Computed values

- BeCdGeSe4 (I-4, #82), temperature: 300, carriers: holes, doping: 19: phonons at Γ and the response to a field (r²SCAN+rVV10) static dielectric constant used in AMSET 9.4, effective phonon energy for polar optical scattering 25 meV
- Li4MgSeS2 (R-3m), temperature: 300, bands: hse06, carriers: holes, doping: 19: phonons at Γ and the response to a field (r²SCAN) static dielectric constant used in AMSET 10.5, effective phonon energy for polar optical scattering 44 meV
- lithium copper sulfide Li3CuS2 (P-4m2, #115), temperature: 300, bands: hse06, carriers: holes, doping: 19: phonons at Γ and the response to a field (r²SCAN) static dielectric constant used in AMSET 8.7, effective phonon energy for polar optical scattering 44 meV
- calcia (P6_3/mmc, #194), temperature: 300, bands: hse06, carriers: holes, doping: 19: phonons at Γ and the response to a field (r²SCAN) static dielectric constant used in AMSET 13.7, effective phonon energy for polar optical scattering 70 meV
- calcium cadmium antimonide CaCd2Sb2 (P-3m1, #164): phonons at Γ and the response to a field (r²SCAN+rVV10) static dielectric constant used in AMSET 21.8, effective phonon energy for polar optical scattering 22 meV
- potassium holmium sulfide KHoS2 (P6_3/mmc, #194), temperature: 300, carriers: holes, doping: 19: phonons at Γ and the response to a field (PBEsol) static dielectric constant used in AMSET 12.2, effective phonon energy for polar optical scattering 35 meV
- sulvanite Cu3NbSe4 (P-43m): phonons at Γ and the response to a field (r²SCAN) static dielectric constant used in AMSET 7.2, effective phonon energy for polar optical scattering 32 meV
- BPN2 (Pmn21), temperature: 300, bands: hse06, carriers: holes, doping: 19: phonons at Γ and the response to a field (r²SCAN) static dielectric constant used in AMSET 8.4, effective phonon energy for polar optical scattering 106 meV
- BeHgGeSe4 (I-4, #82): phonons at Γ and the response to a field (r²SCAN+rVV10) static dielectric constant used in AMSET 12.8, effective phonon energy for polar optical scattering 17 meV
- LiSrBi (P63/mmc), temperature: 600, bands: hse06, carriers: electrons, doping: 19: phonons at Γ and the response to a field (r²SCAN) static dielectric constant used in AMSET 23.3, effective phonon energy for polar optical scattering 17 meV
- ringwoodite (dimagnesium silicate), temperature: 300, bands: hse06, carriers: electrons, doping: 19: phonons at Γ and the response to a field (r²SCAN) static dielectric constant used in AMSET 7.5, effective phonon energy for polar optical scattering 88 meV
- chalcopyrite zinc silicon diphosphide (I-42d, #122), temperature: 300, carriers: electrons, doping: 19: phonons at Γ and the response to a field (r²SCAN+rVV10) static dielectric constant used in AMSET 11.2, effective phonon energy for polar optical scattering 50 meV
- lithium zinc nitride Li4ZnN2 (R-3m, #166): phonons at Γ and the response to a field (r²SCAN) static dielectric constant used in AMSET 9.2, effective phonon energy for polar optical scattering 71 meV
- AlSrSiH (P3m1, #156): phonons at Γ and the response to a field (r²SCAN) static dielectric constant used in AMSET 17.3, effective phonon energy for polar optical scattering 38 meV
- MgYCBr (P-3m1, #164), temperature: 300, bands: hse06, carriers: electrons, doping: 19: phonons at Γ and the response to a field (r²SCAN+rVV10) static dielectric constant used in AMSET 13.3, effective phonon energy for polar optical scattering 43 meV
- strontium cadmium nitride Sr2CdN2 (I4/mmm, #139), temperature: 300, bands: hse06, carriers: holes, doping: 19: phonons at Γ and the response to a field (r²SCAN+rVV10) static dielectric constant used in AMSET 15.6, effective phonon energy for polar optical scattering 43 meV
- ordered PdI0.5Cl1.5 (P1, #1), temperature: 300, bands: hse06, carriers: holes, doping: 19: phonons at Γ and the response to a field (r²SCAN+rVV10) static dielectric constant used in AMSET 7.5, effective phonon energy for polar optical scattering 23 meV
- sodium indium selenide NaInSe2 (R-3m, #166), temperature: 600, carriers: electrons, doping: 19: phonons at Γ and the response to a field (r²SCAN+rVV10) static dielectric constant used in AMSET 15.3, effective phonon energy for polar optical scattering 27 meV
- ErTeI (Pmmn, #59), temperature: 300, carriers: holes, doping: 19: phonons at Γ and the response to a field (PBEsol) static dielectric constant used in AMSET 13.5, effective phonon energy for polar optical scattering 17 meV
- ordered Hg0.2Zn0.8Te (Imm2, #44), temperature: 300, bands: hse06, carriers: electrons, doping: 19: phonons at Γ and the response to a field (r²SCAN+rVV10) static dielectric constant used in AMSET 12.1, effective phonon energy for polar optical scattering 17 meV
- SnS2 (Pc), temperature: 300, carriers: holes, doping: 19: phonons at Γ and the response to a field (r²SCAN+rVV10) static dielectric constant used in AMSET 14.4, effective phonon energy for polar optical scattering 32 meV
- rhombohedral copper scandium oxide, temperature: 300, bands: hse06, carriers: holes, doping: 19: phonons at Γ and the response to a field (r²SCAN) static dielectric constant used in AMSET 12.5, effective phonon energy for polar optical scattering 67 meV
- corundum-type Ta2Mg4O9 (P-3c1, #165), temperature: 300, bands: hse06, carriers: holes, doping: 19: phonons at Γ and the response to a field (r²SCAN) static dielectric constant used in AMSET 11.8, effective phonon energy for polar optical scattering 79 meV
- LaGaH6 (R-3), temperature: 300, bands: hse06, carriers: holes, doping: 19: phonons at Γ and the response to a field (r²SCAN) static dielectric constant used in AMSET 21.5, effective phonon energy for polar optical scattering 84 meV
- actinium aluminum hydride AcAl2H (P3m1, #156), temperature: 300, bands: hse06, carriers: holes, doping: 19: phonons at Γ and the response to a field (r²SCAN) static dielectric constant used in AMSET 43.3, effective phonon energy for polar optical scattering 42 meV
- LiSbTe2 (R-3m, #166), temperature: 600, carriers: holes, doping: 19: phonons at Γ and the response to a field (r²SCAN+rVV10) static dielectric constant used in AMSET 255.7, effective phonon energy for polar optical scattering 24 meV
- Ba-Mg-Bi compound BaMg2Bi2 (P-3m1, #164), temperature: 300, bands: hse06, carriers: electrons, doping: 19: phonons at Γ and the response to a field (r²SCAN) static dielectric constant used in AMSET 16.4, effective phonon energy for polar optical scattering 18 meV
- zirconium(IV) selenide (P-3m1, #164): phonons at Γ and the response to a field (r²SCAN+rVV10) static dielectric constant used in AMSET 40.1, effective phonon energy for polar optical scattering 30 meV
- thulium oxide selenide (P-3m1, #164), temperature: 300, carriers: holes, doping: 19: phonons at Γ and the response to a field (PBEsol) static dielectric constant used in AMSET 13.6, effective phonon energy for polar optical scattering 47 meV
- lanthanum indium aluminum hydride La3InAl2H18 (P-3, #147), temperature: 300, bands: hse06, carriers: holes, doping: 19: phonons at Γ and the response to a field (r²SCAN) static dielectric constant used in AMSET 19.1, effective phonon energy for polar optical scattering 82 meV
- lutetium copper cadmium selenide LuCuCd2Se4 (P3m1, #156), temperature: 300, carriers: electrons, doping: 19: phonons at Γ and the response to a field (r²SCAN+rVV10) static dielectric constant used in AMSET 12.4, effective phonon energy for polar optical scattering 23 meV
- sodium scandium telluride NaScTe2 (R-3m, #166), temperature: 600, bands: hse06, carriers: electrons, doping: 19: phonons at Γ and the response to a field (r²SCAN+rVV10) static dielectric constant used in AMSET 16.2, effective phonon energy for polar optical scattering 28 meV